Simulation summary

Within PBEsol, Ti at the Cr position in rock-salt CrN in No. 225 (1/16 substitution) (remark: not the ground state) is found to have an average DOS within approximately ±0.4 eV of the Fermi level of 0.948 states/eV per atom, a spin polarization ratio near the Fermi energy of 46.49 % and a largest atomic spin magnetic moment of 1.804 μ_B. Within HISS, a neutral Ga antisite on the Hf site in Ga6 Hf1 Zn1 in No. 123 (32-atom supercell) is found to have an average DOS within approximately ±0.4 eV of the Fermi level of 0.313 states/eV per atom. Ba2 Cl1 N2 in No. 15 was studied in HSE06, where its average DOS within approximately ±0.4 eV of the Fermi level equals 0.174 states/eV per atom. Cd at the Sn position in Cu4 Sn1 Zn1 in No. 216 (1/4 substitution) was studied in r²SCAN+rVV10, where its average DOS within approximately ±0.4 eV of the Fermi level equals 0.337 states/eV per atom.